First-principles data

At the DFT-r2SCAN level, GaIn4As3P2 (R3m) shows a theoretical density of 5.157 g/cm^3, an average nearest-neighbor distance ⟨d$_{NN}$⟩ of 2.547 Å, a lattice constant a of 4.199 Å, a c-axis lattice parameter of 51.61 Å and an avg. NN distance at the P site (4 neighbors) of 2.546 Å.
According to MACE-MPA-0 (machine-learned potential), W$_3$Hf$_3$Ge$_2$Si (#189) has a bulk modulus B$_0$ of 204 GPa.
At the r2SCAN-L level, CuRu$_2$Ta (#119) shows a DOS within ~0.2 eV of E$_F$ of 1.275 states/eV per atom and an average band velocity magnitude at E$_F$ of 2.138 10⁵ m/s.
According to DFT-r2SCAN, Al$_2$ScYN$_4$ (#10) (+3.6% biaxial strain in the (001) plane) has a lattice constant a of 5.545 Å, a lattice constant b of 3.235 Å, a c-axis lattice parameter of 5.357 Å, a theoretical density of 4.493 g/cm^3, an average nearest-neighbor distance ⟨d$_{NN}$⟩ of 2.181 Å and a distance from nitrogen to the closest atom in its first coordination shell of 2.114 Å.
At the DFT-HSE06 level, Lu$_2$S$_2$Se (#71) shows a cell volume per atom of 26 Å³/atom.
At the PBEsol+DMFT level, Ti$_3$Si$_4$ (#139) shows a long-time d-shell moment in the paramagnet (maximum over sites) of 0.205 μ_B, a maximum instantaneous local moment of a d shell of 1.650 μ_B and a quasi-particle mass in units of the bare band mass of 1.165.
At the DFT-PBEsol level, Pb$_3$S$_2$BrCl (#8) shows a cell volume per atom of 31 Å³/atom.
At the DFT-r2SCAN level, SnLu$_4$C$_2$P (#187) (remark: without LO-TO splitting) shows a highest optical phonon frequency at Γ of 512 cm⁻¹.
At the DFT-r2SCAN level, NiCo$_3$Rh$_2$ (#12) (+2% uniaxial strain along [001], other dimensions held) (remark: without LO-TO splitting) shows a highest optical phonon frequency at Γ of 264 cm⁻¹.
According to PET-OMat-S (machine-learned potential), infinite-layer CuCaO$_2$ (-0.8% biaxial strain in the (110) plane) has a strain energy E$_s$ of 1.290 meV per atom and an avg. in-plane stress (+ = tension) of -2.182 GPa.
At the DFT-HSE06 level, IrNiCu4 (P4/mmm) shows a DOS within ~0.2 eV of E$_F$ of 0.513 states/eV per atom.
At the DFT-HSE06 level, SnGaKS$_4$ (#82) shows a calculated min. direct gap of 3.564 eV. As measured, SnGaKS4 (cubic, Pa-3) has a band gap of 2.1 eV.
At the SCAN level, Ta$_2$Nb (#227) (on the lattice of ZrTa2) shows a DOS within ~0.2 eV of E$_F$ of 1.317 states/eV per atom.
According to DFT-HSE06, Ba6Cu2AuBi3 (Immm) (remark: doubtful) has a m$_e$* of 0.15 m_e.
At the DFT-r2SCAN level, BSiSbN$_4$ (#146) shows a m$_e$* of 0.64 m_e.
According to DFT-HSE06, Cu$_3$Sc$_2$Mg$_2$ (#166) (remark: doubtful: it includes the strain energy of another functional's geometry) has a formation enthalpy of -0.1 eV atom⁻¹.